Calculated properties

At the r2SCAN level, an O atom (bonded to 2 In, 1 Ga and 1 Zn; to 2 In and 1 Ga without the defect; 3.92 Å from the defect) at interstitial H (charge -1; as a hydroxyl; nearest metals Zn at 2.3 Å, Zn at 2.6 Å, Zn at 2.6 Å, In at 2.7 Å and Zn at 2.9 Å) in non-crystalline InGaZnO₄ formed by cooling at 3 kelvin per picosecond (remark: not checked against measurements; a learned potential made the glass; metals trap two of the electrons, and in HSE06 such forms are almost never as stable as charge +1; includes a lasting rearrangement of the glass; without the cell's charged background, about 0.2 eV higher per unit of positive charge; with the core hole its sign may differ) shows an initial-state ΔBE(O 1s) vs. the O mean in the defect-free film of -0.23 eV and an initial-state O 1s core-level shift (CLS) from the same atom's binding energy in the pristine structure of 0.41 eV.